Formula & Symmetry & System & Functional & Remark & Pt–Pt distance for the most elongated Pt–Pt neighbor pair under 4.7% shear strain [Å] & Pt–Pt distance for the most elongated Pt–Pt neighbor pair under 5.2% shear strain [Å] & Pt–Pt distance for the most elongated Pt–Pt neighbor pair under 7% shear strain [Å] & Pt–Pt distance for the most elongated Pt–Pt neighbor pair under 10.5% shear strain [Å] \\
\hline
cubic Pt & Fm-3m & under (001)[100] shear, all other stress components relaxed & r²SCAN & a lower, probably false magnetic state was set aside & 2.877 & 2.890 & 2.935 & 3.043 \\